At the r2SCAN+D3(BJ) level, TaMo₃S₇Te (#6) shows an enthalpy of formation of -1.00 eV per atom.
According to SevenNet-l3i5 (machine-learned potential), Sc₂Se (#186) has an enthalpy of formation of -0.99 eV per atom.
According to PBEsol, Mg2CuInSe4 (P1) (P1 order with 50% unlike pairs) has an enthalpy of formation of -0.77 eV per atom.
According to r2SCAN, Ru4Rh2NiAl7 (C2/m) (remark: doubtful: it includes the strain energy of another functional's geometry) has an enthalpy of formation of -0.91 eV per atom.
At the SG4 level, Sb₄Te₃ (#166) shows an enthalpy of formation of -0.08 eV per atom.
According to PBEsol, SnHg₃Te₃S (#8) has an enthalpy of formation of -0.13 eV per atom.
According to PBEsol, Ni₂Co₉Fe (#156) has an enthalpy of formation of 0.01 eV per atom.
At the r2SCAN+D3(BJ) level, C₆N₄ (#221) shows an enthalpy of formation of 0.32 eV per atom.
At the RPA@r2SCAN level, AuS₂Cl (#20) shows an enthalpy of formation of -0.13 eV per atom.
According to AM05, WHf₈ (#139) (remark: doubtful: it includes the strain energy of another functional's geometry) has an enthalpy of formation of 0.14 eV per atom.
According to r2SCAN, CrMn₂GeS₆ (#146) has an enthalpy of formation of -0.75 eV per atom.
According to BEEF-vdW, In₂Ag₃ (#70) (remark: doubtful: it includes the strain energy of another functional's geometry) has an enthalpy of formation of 0.06 eV per atom.
According to r2SCAN, Ta₃Si₅C₈ (#156) has an enthalpy of formation of -0.07 eV per atom.
According to vdW-DF, ZrTeSe (#164) (remark: doubtful: it includes the strain energy of another functional's geometry) has an enthalpy of formation of -1.15 eV per atom.
At the PET-OMat-S (machine-learned potential) level, Sn₄V (#121) shows an enthalpy of formation of 0.04 eV per atom.
According to r2SCAN, Co₇Cu₅ (#156) has an enthalpy of formation of 0.07 eV per atom.